Simulation summary

Task: estimate the r2SCAN+rVV10 result for CuInTiTe$_3$ [#63].
Answer: Cu–Te nearest-neighbor distance 2.55 Å, Ti–Te nearest-neighbor distance 2.82 Å and In–Te nearest-neighbor distance 3.29 Å